First-principles data

AM05 predicts that BaO6SnZr2 (No. 44) has a conduction-band effective mass of 0.64 m0.
LDA gives AsGa6P3Sb2 (No. 8) (remark: doubtful: the gap is so narrow that the bands may be inverted) a conduction-band effective mass of 0.21 m0.
PBEsol gives Al2BIn2N5 (No. 160) a conduction-band effective mass of 0.18 m0.
r²SCAN+D3(BJ)-ATM predicts that BiO6ScZn2 (No. 146) has a conduction-band effective mass of 0.36 m0.